DFT results

Q: What does PET-OMat, by classical dynamics give for Ba3InCrO6 (R-3c) (temperature: 1600)?
A: The mean linear thermal expansion from 300 K to 1600 K in dynamics under a universal potential is 18.6 10⁻⁶/K.

Q: What does PET-MAD, by classical dynamics give for Sc₆CN₂ (C2/m, #12) (temperature: 1600)?
A: The mean linear thermal expansion from 300 K to 1600 K in dynamics under a universal potential is 11.4 10⁻⁶/K.

Q: What does PET-MAD, by classical dynamics give for hafnium tantalum nitride (HfTa₂N) (P4/nmm, #129) (temperature: 1600)?
A: The mean linear thermal expansion from 300 K to 1600 K in dynamics under a universal potential is 8.2 10⁻⁶/K.

Task: estimate the PET-OMat, by classical dynamics result for scandium telluride (Sc₅Te₄) (I4/m, #87) (temperature: 1600).
Answer: mean linear thermal expansion from 300 K to 1600 K in dynamics under a universal potential 19.6 10⁻⁶/K

Q: What does PET-MAD, by classical dynamics give for Ir3Si2 (P-3m1) (temperature: 1600)?
A: The mean linear thermal expansion from 300 K to 1600 K in dynamics under a universal potential is 9.3 10⁻⁶/K.

Q: What does PET-MAD, by classical dynamics give for rhodium silicide (Rh₂Si) (Pnma, #62) (temperature: 1600)?
A: The mean linear thermal expansion from 300 K to 1600 K in dynamics under a universal potential is 12.5 10⁻⁶/K.

Q: What does PET-MAD, by classical dynamics give for NbIrGe (Pnma) (temperature: 1600)?
A: The mean linear thermal expansion from 300 K to 1600 K in dynamics under a universal potential is 11.1 10⁻⁶/K.

Q: What does PET-MAD, by classical dynamics give for magnesium zirconium nitride (MgZr₂N₃) (Pnma, #62) (temperature: 1600)?
A: The mean linear thermal expansion from 300 K to 1600 K in dynamics under a universal potential is 9.3 10⁻⁶/K.